BLYP gives Mo2RuNi (Pmm2, No. 25) a ΔH_f of 0.00 eV atom⁻¹.
MS2 gives Mg3STe2 (Imm2, No. 44) (remark: doubtful: it includes the strain energy of another functional's geometry) a ΔH_f of -1.13 eV atom⁻¹.
rVV10 gives ordered SnHgS0.5TeSe0.5 (Pm, No. 6) a ΔH_f of -0.20 eV atom⁻¹.
WC predicts that RbNaOsO4 (I-4, No. 82) has a ΔH_f of -1.43 eV atom⁻¹.
AM05 gives LiHfIrSn (F-43m, No. 216) a ΔH_f of -0.75 eV atom⁻¹.
r²SCAN+D3(BJ) predicts that As2OSe2 (P2_1, No. 4) has a ΔH_f of -0.48 eV atom⁻¹.
r²SCAN-L predicts that NbRh2Pd (P4/mmm) has a ΔH_f of -0.44 eV atom⁻¹.
SevenNet-0 (machine-learned potential) gives Ir2B (P6_3/mmc, No. 194) (remark: doubtful: it relaxed to a cell whose proportions differ from the given one's by over 8%) a ΔH_f of -0.19 eV atom⁻¹.
PBEsol gives CrAlH6 (R-3, No. 148) a ΔH_f of 0.13 eV atom⁻¹.
LAK gives SnZrPb2O7 (C2, No. 5) (remark: doubtful: it includes the strain energy of another functional's geometry) a ΔH_f of -1.77 eV atom⁻¹.
LDA gives Ti2NbRh3 (P4/mmm, No. 123) (remark: doubtful: it includes the strain energy of another functional's geometry) a ΔH_f of -0.63 eV atom⁻¹.
As measured, GeTe (R3m) has a formation enthalpy of -7.8 kcal/mol (298 K). HSE06 gives germanium telluride (R-3m, No. 166) (remark: doubtful: it includes the strain energy of another functional's geometry) a ΔH_f of -0.05 eV atom⁻¹.
rev-vdW-DF2 predicts that ordered Hg0.75Zn0.25Se0.25Te0.75 (Pmm2, No. 25) has a ΔH_f of -0.18 eV atom⁻¹.
r2SCAN predicts that ordered K1.5Na0.5ZnSe2 (Cm, No. 8) has a ΔH_f of -1.19 eV atom⁻¹.
mBEEF predicts that RbKS (Pnma) has a ΔH_f of -1.23 eV atom⁻¹.
r2SCAN gives YMoGe (P4/nmm, No. 129) a ΔH_f of -0.56 eV atom⁻¹.
r2SCAN gives Cs4TlCl5 (I4) a ΔH_f of -2.03 eV atom⁻¹.
MACE-MPA-0 (machine-learned potential) predicts that Hf3V3C5N (P4/mmm, No. 123) has a ΔH_f of -0.71 eV atom⁻¹.
vdW-DF2 predicts that LaMn2Sb2 (P-3m1, No. 164) has a ΔH_f of -0.32 eV atom⁻¹.
r²SCAN+rVV10 gives PdAuNiSn2 (P3m1) a ΔH_f of -0.23 eV atom⁻¹.
LDA predicts that Cs2HfSe3 (Cmcm) (remark: doubtful: it includes the strain energy of another functional's geometry) has a ΔH_f of -1.37 eV atom⁻¹.
PET-MAD-S 1.6 (machine-learned potential) predicts that Pb2ClF5 (I4mm, No. 107) has a ΔH_f of -2.07 eV atom⁻¹.
r2SCAN gives NiCu3Ag (Cm) a ΔH_f of 0.13 eV atom⁻¹.
As measured, V2O4 (alpha, P21/c) has a formation enthalpy of -1427.2 kJ/mol (298 K). PBEsol predicts that vanadium dioxide (Fm-3m, No. 225) has a ΔH_f of -2.17 eV atom⁻¹.